First-principles data

1. wurtzite aluminium nitride [No. 186], Sr substituting for Al, charge 0, spin 1/2, about Cs symmetry, nucleus: Al with 4 N at 1.86 to 1.93 Å, 1.93 Å from the atom with the most spin: HSE06 (remark: the isotropic part lacks core polarization) isotropic ²⁷Al hyperfine coupling a -19.5 MHz, axial ²⁷Al hyperfine coupling b (A∥ = a + 2b) 0.80 MHz
2. alpha-Al2O3 [R-3c], Ge on Al's site next to Mg on Al's site, charge +1, spin 1/2, about C1 symmetry, nucleus: Al with 6 O at 1.83 to 2.01 Å, 1.85 Å from the atom with the most spin: HSE06 (remark: HSE06, which gave the structure, may spread the hole too far; the isotropic part lacks core polarization) isotropic ²⁷Al hyperfine coupling a -22.0 MHz, axial ²⁷Al hyperfine coupling b (A∥ = a + 2b) 0.98 MHz